Relaxed structures from a DFT study of a single Co adatom on Pt(111) with a quarter monolayer of S

They can include metastable forms and reference structures, such as a clean host or a free molecule. Learned potentials proposed many of the starting structures, and made any amorphous part.

A clean slab (Pt64S4), relaxed in r2SCAN+rVV10 with the first 32 atoms held:
68
Lattice="11.1036 0 0 5.5518 9.616 0 0 0 23.9" pbc="T T F"
Pt 1.388 0.801 2
Pt 4.164 0.801 2
Pt 6.94 0.801 2
Pt 9.716 0.801 2
Pt 2.776 3.205 2
Pt 5.552 3.205 2
Pt 8.328 3.205 2
Pt 11.104 3.205 2
Pt 4.164 5.609 2
Pt 6.94 5.609 2
Pt 9.716 5.609 2
Pt 12.492 5.609 2
Pt 5.552 8.013 2
Pt 8.328 8.013 2
Pt 11.104 8.013 2
Pt 13.88 8.013 2
Pt 2.776 1.603 4.267
Pt 5.552 1.603 4.267
Pt 8.328 1.603 4.267
Pt 11.104 1.603 4.267
Pt 4.164 4.007 4.267
Pt 6.94 4.007 4.267
Pt 9.716 4.007 4.267
Pt 12.492 4.007 4.267
Pt 5.552 6.411 4.267
Pt 8.328 6.411 4.267
Pt 11.104 6.411 4.267
Pt 13.879 6.411 4.267
Pt 6.94 8.815 4.267
Pt 9.716 8.815 4.267
Pt 12.492 8.815 4.267
Pt 15.267 8.815 4.267
Pt 2.776 0.008 6.511
Pt 8.328 0.008 6.511
Pt 1.395 2.4 6.511
Pt 4.157 2.4 6.511
Pt 6.946 2.4 6.511
Pt 9.709 2.4 6.511
Pt 5.552 4.816 6.511
Pt 11.104 4.816 6.511
Pt 4.171 7.208 6.511
Pt 6.933 7.208 6.511
Pt 9.722 7.208 6.511
Pt 12.485 7.208 6.511
Pt 0 0 6.613
Pt 5.552 0 6.613
Pt 2.776 4.808 6.613
Pt 8.328 4.808 6.613
Pt 5.552 3.205 8.726
Pt 11.104 3.205 8.726
Pt 8.328 8.013 8.726
Pt 13.88 8.013 8.726
Pt 1.337 0.772 8.883
Pt 4.215 0.772 8.883
Pt 6.888 0.772 8.883
Pt 9.767 0.772 8.883
Pt 2.776 3.265 8.883
Pt 8.328 3.265 8.883
Pt 4.112 5.58 8.883
Pt 6.991 5.58 8.883
Pt 9.664 5.58 8.883
Pt 12.543 5.58 8.883
Pt 5.552 8.073 8.883
Pt 11.104 8.073 8.883
S 2.776 1.603 10.402
S 8.328 1.603 10.402
S 5.552 6.411 10.402
S 11.104 6.411 10.402

A clean slab (Pt64S4), relaxed in PBEsol with the first 32 atoms held:
68
Lattice="11.0829 0 0 5.5415 9.5981 0 0 0 23.8556" pbc="T T F"
Pt 1.385 0.8 1.996
Pt 4.156 0.8 1.996
Pt 6.927 0.8 1.996
Pt 9.698 0.8 1.996
Pt 2.771 3.199 1.996
Pt 5.542 3.199 1.996
Pt 8.312 3.199 1.996
Pt 11.083 3.199 1.996
Pt 4.156 5.599 1.996
Pt 6.927 5.599 1.996
Pt 9.697 5.599 1.996
Pt 12.468 5.599 1.996
Pt 5.542 7.998 1.996
Pt 8.312 7.998 1.996
Pt 11.083 7.998 1.996
Pt 13.854 7.998 1.996
Pt 2.771 1.6 4.259
Pt 5.542 1.6 4.259
Pt 8.312 1.6 4.259
Pt 11.083 1.6 4.259
Pt 4.156 3.999 4.259
Pt 6.927 3.999 4.259
Pt 9.698 3.999 4.259
Pt 12.468 3.999 4.259
Pt 5.542 6.399 4.259
Pt 8.312 6.399 4.259
Pt 11.083 6.399 4.259
Pt 13.854 6.399 4.259
Pt 6.927 8.798 4.259
Pt 9.697 8.798 4.259
Pt 12.468 8.798 4.259
Pt 15.239 8.798 4.259
Pt 2.771 0.007 6.498
Pt 8.312 0.007 6.498
Pt 1.391 2.396 6.498
Pt 4.15 2.396 6.498
Pt 6.933 2.396 6.498
Pt 9.691 2.396 6.498
Pt 5.542 4.806 6.498
Pt 11.083 4.806 6.498
Pt 4.162 7.195 6.498
Pt 6.921 7.195 6.498
Pt 9.704 7.195 6.498
Pt 12.462 7.195 6.498
Pt 0 0 6.588
Pt 5.542 0 6.588
Pt 2.771 4.799 6.588
Pt 8.312 4.799 6.588
Pt 5.542 3.199 8.709
Pt 11.083 3.199 8.709
Pt 8.312 7.998 8.709
Pt 13.854 7.998 8.709
Pt 1.336 0.771 8.854
Pt 4.205 0.771 8.854
Pt 6.878 0.771 8.854
Pt 9.747 0.771 8.854
Pt 2.771 3.256 8.854
Pt 8.312 3.256 8.854
Pt 4.107 5.571 8.854
Pt 6.976 5.571 8.854
Pt 9.649 5.571 8.854
Pt 12.517 5.571 8.854
Pt 5.542 8.055 8.854
Pt 11.083 8.055 8.854
S 2.771 1.6 10.374
S 8.312 1.6 10.374
S 5.542 6.399 10.374
S 11.083 6.399 10.374

A clean slab (Pt64S4), relaxed in RPBE with the first 32 atoms held:
68
Lattice="11.2939 0 0 5.6469 9.7808 0 0 0 24.3097" pbc="T T F"
Pt 1.412 0.815 2.034
Pt 4.235 0.815 2.034
Pt 7.059 0.815 2.034
Pt 9.882 0.815 2.034
Pt 2.824 3.26 2.034
Pt 5.647 3.26 2.034
Pt 8.47 3.26 2.034
Pt 11.294 3.26 2.034
Pt 4.235 5.705 2.034
Pt 7.059 5.705 2.034
Pt 9.882 5.705 2.034
Pt 12.706 5.705 2.034
Pt 5.647 8.151 2.034
Pt 8.47 8.151 2.034
Pt 11.294 8.151 2.034
Pt 14.117 8.151 2.034
Pt 2.824 1.63 4.34
Pt 5.647 1.63 4.34
Pt 8.47 1.63 4.34
Pt 11.294 1.63 4.34
Pt 4.235 4.075 4.34
Pt 7.059 4.075 4.34
Pt 9.882 4.075 4.34
Pt 12.706 4.075 4.34
Pt 5.647 6.521 4.34
Pt 8.47 6.521 4.34
Pt 11.294 6.521 4.34
Pt 14.117 6.521 4.34
Pt 7.059 8.966 4.34
Pt 9.882 8.966 4.34
Pt 12.706 8.966 4.34
Pt 15.529 8.966 4.34
Pt 2.824 0.009 6.618
Pt 8.47 0.009 6.618
Pt 1.419 2.441 6.618
Pt 4.228 2.441 6.618
Pt 7.066 2.441 6.618
Pt 9.875 2.441 6.618
Pt 5.647 4.899 6.618
Pt 11.294 4.899 6.618
Pt 4.243 7.331 6.618
Pt 7.051 7.331 6.618
Pt 9.889 7.331 6.618
Pt 12.698 7.331 6.618
Pt 0 0 6.728
Pt 5.647 0 6.728
Pt 2.824 4.89 6.728
Pt 8.47 4.89 6.728
Pt 5.647 3.26 8.863
Pt 11.294 3.26 8.863
Pt 8.47 8.151 8.863
Pt 14.117 8.151 8.863
Pt 1.359 0.784 9.036
Pt 4.288 0.784 9.036
Pt 7.006 0.784 9.036
Pt 9.935 0.784 9.036
Pt 2.824 3.322 9.036
Pt 8.47 3.322 9.036
Pt 4.182 5.675 9.036
Pt 7.112 5.675 9.036
Pt 9.829 5.675 9.036
Pt 12.759 5.675 9.036
Pt 5.647 8.212 9.036
Pt 11.294 8.212 9.036
S 2.824 1.63 10.558
S 8.47 1.63 10.558
S 5.647 6.521 10.558
S 11.294 6.521 10.558
